Computed values

According to HSE06, the (10-10) facet of rhombohedral MnPtF$_6$ (R-3) (4.5 Å slab) (remark: not the ground state) has an IP of 8.09 eV. According to GFN1-xTB (tight binding), C-site B (B$_{\mathrm{C}}$) in trigonal Si$_{11}$C (P3m1) (site fraction 1/4) has an average DOS within approximately ±0.4 eV of the Fermi level of 0.131 states/eV per atom.